Computed values

formula & symmetry & system & functional & result \\
\hline
Y$_{3}$PbC & Pm$\bar{3}$m & - & DFT (PBEsol) & DOS near E$_{F}$ (about ±0.2 eV) 0.465 states/eV per atom \\
PtNiGe$_{2}$ & Pmc2$_{1}$ & under uniaxial strain of +2.4% in the [010] direction & DFT (PBEsol) & DOS near E$_{F}$ (about ±0.2 eV) 0.302 states/eV per atom; strain energy 3.593 meV per atom; uniaxial stress σ (positive in tension) 3.276 GPa \\
Ba$_{2}$InVO$_{6}$ & P4/mmm & at the lattice parameters of Ba$_{2}$InNbO$_{6}$ & r2SCAN meta-GGA & DOS near E$_{F}$ (about ±0.2 eV) 0.093 states/eV per atom \\
PdWS$_{2}$Se$_{2}$ & P2/m & - & DFT-LDA & DOS near E$_{F}$ (about ±0.2 eV) 0.558 states/eV per atom \\